We ran AM05 on YCrO3 in Pnma (spins alternating (001) planes) and found that its total magnetic moment per atom is 0.00 μB/atom.